First-principles data

interstitial H in a-InGaZnO4 at a reduced density of 5.53 g/cm³, model 2 (168 atoms/cell) by r2SCAN (remark: a learned potential made the glass; the activation energy is too high, to judge by measurements) -> minimax barrier for long-range diffusion starting at the lowest-energy site, charge state +1 1.47 eV